Computed values

## hexagonal BeO(11-20)/trigonal SrMg2Bi2(10-11) interface
r²SCAN+rVV10 results
work of separation: 0.34 J/m^2
shortest interatomic distance across the interface: 2.25 angstrom
interface dipole (ID): -0.61 eV

## Pnma SnS(100) on Fm-3m MgO(100)
r²SCAN+rVV10 results
work of separation: 0.44 J/m^2
shortest interatomic distance across the interface: 3.05 angstrom
interface dipole (ID): 0.25 eV